DFT results

NaBa4Sc2B8O18ICl2 (P42nm) / r2SCAN / total magnetic moment per atom 0.00 μB per atom